First-principles data

Formula  Symmetry  System  Method  Remark  Result
Sr₂Al₂SiO₇  P2₁  holes  HSE06 with spin–orbit coupling  The holes are so heavy that they may hop rather than move in bands, which the calculation assumes  absolute Seebeck coefficient S(T = 300 K) at doping level N = 1e+18 cm⁻³ 718 μV/K; absolute Seebeck coefficient S(T = 300 K) at doping level N = 1e+19 cm⁻³ 520 μV/K; absolute Seebeck coefficient S(T = 300 K) at doping level N = 1e+20 cm⁻³ 323 μV/K; absolute Seebeck coefficient S(T = 300 K) at doping level N = 1e+21 cm⁻³ 139 μV/K
BaSrCaMgSi2O8  P3m1  -  r2SCAN  -  powder d_eff 0.16 pm/V; maximum second-order NLO coefficient d for co-polarized fundamental and SH waves 0.22 pm/V; nonlinear optical Miller delta δM 0.015 pm/V